Simulation summary

At the the study of a defect (r²SCAN, against HSE06's band edges) level, interstitial H in Ba3V2O8 [R-3m] shows a defect's formation energy in mid-gap, under the growth that favours it of 0.42 eV.

According to the study of a defect (r²SCAN+rVV10, against HSE06's band edges), a B dopant on a C site in hexachlorobenzene (C₆Cl₆) has a defect's formation energy in mid-gap, under the growth that favours it of 2.89 eV.

At the the study of a defect (r²SCAN+rVV10, against HSE06's band edges) level, Ge on As's site in LiBeB5As [C2/m] shows a defect's formation energy in mid-gap, under the growth that favours it of 0.15 eV.

According to the study of a defect (r²SCAN+rVV10, against HSE06's band edges), antisite Mg on the Bi sublattice in monoclinic Bi₂MgTe₄ [C2/m, No. 12] has a defect's formation energy in mid-gap, under the growth that favours it of 0.20 eV.

According to the study of a defect (r²SCAN, against HSE06's band edges), interstitial Au in GaAl3O6 [R3] has a defect's formation energy in mid-gap, under the growth that favours it of 10.20 eV and a mid-gap cost of interstitial Au from its element of 10.20 eV.

According to the study of a defect (r²SCAN+rVV10, against HSE06's band edges), interstitial H in orthorhombic MgSc₂Te₄ [Pnma, No. 62] has a defect's formation energy in mid-gap, under the growth that favours it of 1.61 eV.

According to the study of a defect (r²SCAN, against HSE06's band edges, with one trapped carrier's self-interaction removed), a Tl dopant on a Pb site in hexagonal Pb₃CdBr₈ [P6₃mc, No. 186] has a defect's formation energy in mid-gap, under the growth that favours it of 0.56 eV.

At the the study of a defect (r²SCAN+rVV10, against HSE06's band edges) level, interstitial H in zinc-blende mercuric sulfide shows a defect's formation energy in mid-gap, under the growth that favours it of 0.42 eV.